| crystal | system | method | average in-plane Young's modulus of the sheet [N/m] |
|---|---|---|---|
| hafnium disulfide | 2D sheet | PET-OMat-S (machine-learned potential) | 72.33 |
| CdCl2 | sheet | r2SCAN | 28.03 |
| zirconium diselenide | 2D sheet | PBEsol | 64.30 |
| CdZnI<sub>4</sub> | 2D sheet | rev-vdW-DF2 | 25.47 |
| WMoS4 | sheet | PBEsol | 141.0 |
| lead(II) iodide | 2D sheet | PBE | 13.33 |
| tungsten diselenide | 2D sheet | PET-MAD-S 1.6 (machine-learned potential) | 109.6 |
| gallium telluride | 2D sheet | PBEsol | 58.75 |
| boron arsenide | 2D sheet | PBE | 116.0 |
| NbWS4 | sheet | MACE-MPA-0 (machine-learned potential) | 104.9 |
| ZrSnTe<sub>4</sub> | 2D sheet | PET-OMat-S (machine-learned potential) | 27.63 |
| cadmium iodide | 2D sheet | PBEsol | 24.67 |
| Si | sheet | GFN1-xTB (tight binding) | 57.05 |
| SnSe2 | sheet | PET-OMAD-S (machine-learned potential) | 52.67 |
| lead(II) chloride | 2D sheet | PBE | 16.24 |
| tungsten disulfide | 2D sheet | PBE | 137.2 |
| cupric oxide | 2D sheet | PBE | 77.84 |
| germanium | 2D sheet | PET-MAD-S 1.6 (machine-learned potential) | 49.82 |
| GST124 | 2D sheet | LDA | 95.21 |
| ZrSSe | sheet | GFN1-xTB (tight binding) | 45.17 |
| Sb2OSe2 | sheet | PET-MAD-S 1.6+D3(BJ) (machine-learned potential) | 164.3 |
| AlN | sheet | PBE | 114.1 |
| PbBi2Te4 | sheet | PET-MAD-S 1.6 (machine-learned potential) | 52.78 |
| WMoTe4 | sheet | PBE | 81.91 |